DFT results

| formula | case | theory | remark | core-level Hf 4f binding-energy shift (relative to the perfect crystal) [eV] |
|---|---|---|---|---|
| baddeleyite-type HfO2 | pair made of F replacing O and F replacing O, charge -2, on the O site with 3 Hf at 2.04 to 2.14 Å, atom: Hf with 5 O at 2.06 to 2.66 Å and 1 F at 2.25 Å, 1.8 Å from the defect | HSE06 ΔSCF on r2SCAN geometries | such values missed their lab check, which had only other elements; the frozen core may make Hf's shifts 10 to 20% too large | -2.39 |